Relaxed structures from a DFT study of NH2 adsorbed on bare amorphous HfO2

They can include metastable forms and reference structures, such as a clean host or a free molecule. Learned potentials proposed many of the starting structures, and made any amorphous part.

A slab (H8Hf28NO59, net moment 1 μB), relaxed in r2SCAN+rVV10 with the first 49 atoms held:
96
Lattice="11.0452 0 0 -0.3012 10.8186 0 0 0 28" pbc="T T F"
H 3.936 6.808 5
O 4.146 7.473 5.655
H 0.503 1.544 6.021
H 2.618 3.776 6.006
O 1.034 0.885 6.479
O 1.971 3.436 6.627
H 6.892 8.544 6.691
O 1.544 9.102 6.869
O 9.528 8.735 7.066
Hf 3.057 7.979 7.209
H 4.377 10.627 7.22
O 2.018 6.307 7.3
O 4.565 9.685 7.311
O 6.901 8.257 7.61
Hf -0.088 9.996 7.559
O 10.165 4.413 7.75
Hf 2.333 1.742 7.914
O 4.261 1.958 7.916
Hf 1.026 4.792 7.981
H 6.879 6.044 7.958
O 9.872 0.572 8.287
O 6.962 5.309 8.578
O 7.571 2.533 8.751
Hf 8.725 8.243 8.782
O 1.72 0.124 8.932
Hf 5.617 9.168 9.042
O 1.548 3.061 9.13
Hf 8.717 4.309 9.109
O 3.958 7.954 9.117
Hf 5.618 2.347 9.356
O 9.403 6.454 9.389
O 10.53 9.066 9.431
O 5.564 0.263 9.567
Hf 8.797 1.012 9.78
O 7.66 9.826 9.836
O 0.983 5.385 9.872
O 5.046 4.194 9.951
O 6.887 7.56 9.973
O 9.74 2.813 10.215
Hf 6.206 5.764 10.69
O 1.466 8.172 10.661
Hf 0.733 10.249 10.7
Hf -0.152 6.857 10.828
Hf 0.517 3.438 10.92
O 7.726 4.499 10.956
O 4.279 2.079 11.061
O 6.846 1.814 11.203
Hf 3.387 7.977 11.179
O 5.192 9.052 11.168
O 9.935 0.16 11.287
O 4.138 6.124 11.344
O 0.974 1.488 11.368
O 2.827 10.199 11.488
Hf 5.104 0.276 11.626
O 10.297 5.045 11.591
Hf 3.966 3.952 11.744
Hf 7.381 8.72 11.747
O 9.419 8.074 11.856
O 2.006 4.156 12.184
O 6.754 6.896 12.414
O 6.659 10.429 12.586
Hf 7.409 3.096 12.651
O 5.72 4.444 12.659
O 0.479 9.886 12.763
O 0.5 6.825 12.886
Hf 10.718 1.015 13.007
O 10.944 3.102 13.205
O 3.066 8.162 13.25
O 8.729 1.639 13.405
O 4.445 0.304 13.508
O 3.754 3.001 13.639
Hf 10.352 5.109 13.569
O 8.373 4.687 13.687
Hf 10.252 8.561 13.8
O 7.937 8.657 13.944
Hf 2.331 10.182 13.91
O 1.508 1.199 14.062
Hf 1.851 3.219 14.127
O 6.274 2.492 14.201
Hf 7.577 6.521 14.192
Hf 1.996 6.808 14.283
Hf 7.64 10.757 14.274
O 9.679 10.435 14.449
O 9.58 6.761 14.619
O 3.478 5.479 14.652
Hf 5.067 4.259 14.805
O 0.908 4.99 14.786
O 1.032 8.468 14.929
Hf 4.952 1.124 15.294
O 6.318 5.725 15.386
O 6.617 0.131 15.681
O 3.067 10.756 15.678
O 4.64 2.909 16.233
N 2.251 2.792 16.287
H 2.344 1.82 16.592
H 2.406 3.417 17.07

A slab (H8Hf28NO59, net moment 1 μB), relaxed in r2SCAN+rVV10 with the first 49 atoms held:
96
Lattice="11.0452 0 0 -0.3012 10.8186 0 0 0 28" pbc="T T F"
H 3.936 6.808 5
O 4.146 7.473 5.655
H 0.503 1.544 6.021
H 2.618 3.776 6.006
O 1.034 0.885 6.479
O 1.971 3.436 6.627
H 6.892 8.544 6.691
O 1.544 9.102 6.869
O 9.528 8.735 7.066
Hf 3.057 7.979 7.209
H 4.377 10.627 7.22
O 2.018 6.307 7.3
O 4.565 9.685 7.311
O 6.901 8.257 7.61
Hf -0.088 9.996 7.559
O 10.165 4.413 7.75
Hf 2.333 1.742 7.914
O 4.261 1.958 7.916
Hf 1.026 4.792 7.981
H 6.879 6.044 7.958
O 9.872 0.572 8.287
O 6.962 5.309 8.578
O 7.571 2.533 8.751
Hf 8.725 8.243 8.782
O 1.72 0.124 8.932
Hf 5.617 9.168 9.042
O 1.548 3.061 9.13
Hf 8.717 4.309 9.109
O 3.958 7.954 9.117
Hf 5.618 2.347 9.356
O 9.403 6.454 9.389
O 10.53 9.066 9.431
O 5.564 0.263 9.567
Hf 8.797 1.012 9.78
O 7.66 9.826 9.836
O 0.983 5.385 9.872
O 5.046 4.194 9.951
O 6.887 7.56 9.973
O 9.74 2.813 10.215
Hf 6.206 5.764 10.69
O 1.466 8.172 10.661
Hf 0.733 10.249 10.7
Hf -0.152 6.857 10.828
Hf 0.517 3.438 10.92
O 7.726 4.499 10.956
O 4.279 2.079 11.061
O 6.846 1.814 11.203
Hf 3.387 7.977 11.179
O 5.192 9.052 11.168
O 9.957 0.192 11.287
O 4.155 6.13 11.337
O 1.001 1.502 11.385
O 2.823 10.185 11.516
Hf 5.116 0.286 11.633
O 10.3 5.05 11.604
Hf 3.987 3.957 11.73
O 9.411 8.089 11.837
Hf 7.381 8.722 11.75
O 2.015 4.161 12.169
O 6.752 6.892 12.413
Hf 7.429 3.095 12.641
O 5.738 4.423 12.642
O 6.666 10.448 12.575
O 0.474 9.928 12.761
O 0.472 6.836 12.925
Hf 10.758 1.044 13.033
O -0.061 3.137 13.2
O 3.048 8.119 13.254
O 8.761 1.666 13.401
O 4.433 0.293 13.51
O 3.783 2.918 13.54
Hf 10.34 5.145 13.592
O 8.353 4.703 13.707
Hf 10.242 8.561 13.799
O 7.901 8.665 13.941
Hf 2.307 10.171 13.875
Hf 1.918 3.342 14.042
O 1.56 1.27 14.132
O 6.292 2.447 14.194
Hf 7.526 6.523 14.203
Hf 7.642 10.783 14.265
Hf 2.029 6.817 14.392
O 9.668 10.447 14.436
O 3.349 5.215 14.472
O 9.53 6.779 14.639
Hf 5.064 4.131 14.768
O 0.874 4.989 14.85
O 0.965 8.528 14.889
Hf 4.921 1.034 15.322
O 6.175 5.75 15.344
O 6.632 0.107 15.697
O 3.141 10.52 15.678
O 4.489 2.821 16.13
N 3.344 7.659 16.057
H 4.25 7.27 16.327
H 3.252 8.641 16.364
